Calculated properties

1. ordered Ta<sub>0.375</sub>Nb<sub>0.625</sub>N [P-6m2], P-6m2 order with 19% unlike pairs: MACE-MPA-0 (machine-learned potential) formation energy per atom -1.09 eV per atom